Simulation summary

Pt2CuAl in No. 123 | DFT-PBEsol | 300 K lattice-scattering resistivity in the basal plane 12.41 μΩ-cm | c-axis resistivity due to electron-phonon scattering at 300 K 9.841 μΩ-cm | electron-phonon coupling constant λ 0.162 | mean free path of electrons at 300 K 19.51 nm
Co2TiSi2 in I4/mmm, on the lattice of Co2HfSi2 | DFT (r2SCAN) | 300 K lattice-scattering resistivity in the basal plane 32.26 μΩ-cm | c-axis resistivity due to electron-phonon scattering at 300 K 13.67 μΩ-cm | electron-phonon coupling constant λ 0.310 | mean free path of electrons at 300 K 5.736 nm
Cu2PdZn4 in No. 139 | DFT (r2SCAN) | 300 K lattice-scattering resistivity in the basal plane 15.28 μΩ-cm | c-axis resistivity due to electron-phonon scattering at 300 K 8.454 μΩ-cm | electron-phonon coupling constant λ 0.340 | mean free path of electrons at 300 K 13.35 nm
Nb3C2 in No. 167 | DFT (r2SCAN) | 300 K lattice-scattering resistivity in the basal plane 80.49 μΩ-cm | c-axis resistivity due to electron-phonon scattering at 300 K 33.10 μΩ-cm | electron-phonon coupling constant λ 0.847 | mean free path of electrons at 300 K 2.555 nm
CoNiCuAl3 in No. 156 | DFT (r2SCAN) | 300 K lattice-scattering resistivity in the basal plane 7.932 μΩ-cm | c-axis resistivity due to electron-phonon scattering at 300 K 9.579 μΩ-cm | electron-phonon coupling constant λ 0.196 | mean free path of electrons at 300 K 20.14 nm
Mg3RhCu2 in No. 123 | DFT (r2SCAN) | 300 K lattice-scattering resistivity in the basal plane 7.010 μΩ-cm | c-axis resistivity due to electron-phonon scattering at 300 K 6.272 μΩ-cm | electron-phonon coupling constant λ 0.244 | mean free path of electrons at 300 K 16.96 nm
Ti2CN in No. 164 | DFT (r2SCAN) | 300 K lattice-scattering resistivity in the basal plane 22.31 μΩ-cm | c-axis resistivity due to electron-phonon scattering at 300 K 41.16 μΩ-cm | electron-phonon coupling constant λ 0.520 | mean free path of electrons at 300 K 7.268 nm
V2Co in No. 140 | DFT (r2SCAN) (remark: doubtful) | 300 K lattice-scattering resistivity in the basal plane 78.06 μΩ-cm | c-axis resistivity due to electron-phonon scattering at 300 K 91.03 μΩ-cm | electron-phonon coupling constant λ 0.763 | mean free path of electrons at 300 K 1.426 nm
ScCu5 in P6/mmm | DFT (r2SCAN) | 300 K lattice-scattering resistivity in the basal plane 18.55 μΩ-cm | c-axis resistivity due to electron-phonon scattering at 300 K 7.781 μΩ-cm | electron-phonon coupling constant λ 0.361 | mean free path of electrons at 300 K 7.821 nm
BaNiSn3 in No. 107, using the SrNiSn3 cell parameters | DFT-PBEsol | 300 K lattice-scattering resistivity in the basal plane 16.10 μΩ-cm | c-axis resistivity due to electron-phonon scattering at 300 K 22.92 μΩ-cm | electron-phonon coupling constant λ 0.276 | mean free path of electrons at 300 K 11.58 nm
MgMoPd6 in P4/mmm | DFT (r2SCAN) | 300 K lattice-scattering resistivity in the basal plane 23.52 μΩ-cm | c-axis resistivity due to electron-phonon scattering at 300 K 120.0 μΩ-cm | electron-phonon coupling constant λ 0.209 | mean free path of electrons at 300 K 10.67 nm
In2GaTe3 in No. 164, biaxial ε_∥ = +2%, (0001) plane | DFT (r2SCAN) | 300 K lattice-scattering resistivity in the basal plane 43.57 μΩ-cm | c-axis resistivity due to electron-phonon scattering at 300 K 44.08 μΩ-cm | electron-phonon coupling constant λ 0.814 | mean free path of electrons at 300 K 4.119 nm